Simulation summary

HSE06 gives ordered ZnBe<sub>2</sub>Se<sub>0.5</sub>S<sub>2.5</sub> [No. 8] (carriers: electrons) a least vertical distance from the electrons' band to the next, near its edge, in HSE06, up to 5 eV of 1.18 eV.

HSE06 gives Nd2Si3O9 [P63/mcm] (remark: without spin-orbit coupling) a least vertical distance from the electrons' band to the next, near its edge, in HSE06, up to 5 eV of 0.25 eV.

HSE06 predicts that Ho2OCl3 [C2/m] (remark: without spin-orbit coupling) has a least vertical distance from the electrons' band to the next, near its edge, in HSE06, up to 5 eV of 0.57 eV.

HSE06 predicts that PbAs<sub>2</sub>O<sub>6</sub> [No. 11] has a least vertical distance from the electrons' band to the next, near its edge, in HSE06, up to 5 eV of 0.00 eV.

HSE06 predicts that MgBe<sub>2</sub>Al<sub>2</sub>N<sub>4</sub> [No. 164] has a least vertical distance from the electrons' band to the next, near its edge, in HSE06, up to 5 eV of 0.21 eV.

HSE06 gives Sr3(BO3)As [P63/mmc] a least vertical distance from the electrons' band to the next, near its edge, in HSE06, up to 5 eV of 0.58 eV.

HSE06 predicts that TaIO<sub>5</sub> [No. 6] has a least vertical distance from the electrons' band to the next, near its edge, in HSE06, up to 5 eV of 1.14 eV.

HSE06 predicts that BeSi<sub>4</sub>O<sub>9</sub> [No. 77] has a least vertical distance from the electrons' band to the next, near its edge, in HSE06, up to 5 eV of 1.88 eV.